Computed values

compound, system, functional, remark, result
OH-terminated amorphous HfO2 (6.7 OH nm⁻²), "band of the Hf-O stretch of OH bonded to two Hf (the higher in wavenumber of 2 such; 2 modes per cell) at the reacting site after the step O-HfCl3* + H2O → O-HfCl2(OH)* + HCl (earlier: HfCl4 binds at O-H and loses Cl as HCl), 1.2 nm² cell", PBEsol, "one small patch, and a learned potential made the glass; the product may have lower forms", average bond length for the stretching mode 2.095 Å
OH-terminated amorphous SiO2 (4.1 OH nm⁻²), "band of the O-H stretch of hydrogen-bonded OH bonded to Si (the lower in wavenumber of 2 such; one mode per cell) at the reacting site before the step O-H* + SiMe3(OEt) → O-SiMe2(OEt)* + CH4, 1.5 nm² cell", rev-vdW-DF2, "one small patch, and a learned potential made the glass", average bond length for the stretching mode 0.992 Å
OH-terminated amorphous InGaZnO4 (6.9 OH nm⁻²), "band of the Zn-C stretch of CH2 bonded to C and Zn (mixed with the Ga-O stretch of O bonded to Ga, In and Zn; one mode per cell) at the reacting site before the step O-H* + O-ZnEt* → (O)2Zn* + C2H6 (earlier: ZnEt2 binds at O-H and loses Et as C2H6), 1.2 nm² cell", rev-vdW-DF2, "one small patch, and a learned potential made the glass", average bond length for the stretching mode 1.940 Å
Ru(0001) with no preadsorbed species, "band of the symmetric C-H stretch of CH3 bonded to Si (one mode per cell) at the reacting site before the step SiMe3* → SiMe2* + Me* (earlier: SiMe3(NMe2) dissociates at its bond to NMe2), 1.0 nm² cell", PBEsol, -, average bond length for the stretching mode 1.105 Å
"β-Si3N4(0001) (NH2: 6.0 nm⁻², NH: 6.0 nm⁻²)", "band of the N-H stretch of hydrogen-bonded NH bonded to two Si (one mode per cell) at the reacting site after the step N-H* + HfI4 → N-HfI3* + HI, 1.5 nm² cell", PBEsol, the product may have lower forms, average bond length for the stretching mode 1.061 Å
Mo(110) with no preadsorbed species, "band of the symmetric N-H stretch of NH2 bonded to two Mo (one mode per cell) at the reacting site before the step NH2* → NH* + H* (earlier: NH2 is adsorbed alone), 1.1 nm² cell", r2SCAN+rVV10, -, average bond length for the stretching mode 1.017 Å; Cartesian IFC between the bonded atoms in the bond direction 39.6 eV/Å²
Ir(111) with no preadsorbed species, "band of the antisymmetric C-H stretch of CH3 bonded to N (mixed with the C-H stretch of CH3 bonded to N; the 2nd highest in wavenumber of 3 such; 9 modes per cell) at the reacting site after the step Ti(NMe2)4 → Ti(NMe2)3* + NMe2*, 1.0 nm² cell", PBEsol, the product may have lower forms, average bond length for the stretching mode 1.109 Å
H/Si(110) (H-capped everywhere but the reacting site), "band of the antisymmetric C-H stretch of CH3 bonded to Si (2 modes per cell) at the reacting site after the step Ga(CH3)3(g) → Ga(CH3)2* + CH3* (at two bonded surface atoms (bare Si and bare Si)), 1.3 nm² cell", rev-vdW-DF2, the product may have lower forms, average bond length for the stretching mode 1.102 Å